Computed values

Q: What does GGA-PBEsol give for the band of the bend of OH bonded to Mg and Si (mixed with the motion of the slab's own bonds; one mode per cell) at the reacting site after the step Mg-O-H* + Hf(NMe2)4 → Mg-O-Hf(NMe2)3* + HNMe2 (earlier: MgCp2 binds at O-H and loses Cp as CpH, then H2O replaces the grafted group's Cp with OH, releasing CpH) on low-cristobalite SiO$_2$(101) (single-silanol coverage: 4.9 nm⁻²) (1.6 nm² supercell) (remark: such values missed their lab check in r2SCAN+rVV10; the product may have lower forms)?
A: The harmonic wavenumber is 1031 cm-1.